Q: What does a learned potential, quasi-harmonic to first order, on a structure that the potential relaxed and DFT didn't give for Na₃Li₃Cr₂F₁₂ [Ia-3d, cubic]?
A: The mean linear thermal expansivity at 300 K calculated with a machine-learned force field (MLFF) is 26.8 ×10⁻⁶ K⁻¹, the Grüneisen parameter γ at 300 K (MLIP) is 1.27, the constant-volume temperature derivative of pressure at 300 K from a machine-learned force field is 3.70 MPa/K, the a-axis CTE at 300 K (MLIP) is 26.8 ×10⁻⁶ K⁻¹, the linear thermal expansivity parallel to b at T = 300 K (machine-learned force field) is 26.8 ×10⁻⁶ K⁻¹ and the linear thermal expansion coefficient α_c at 300 K calculated with a machine learning interatomic potential is 26.8 ×10⁻⁶ K⁻¹.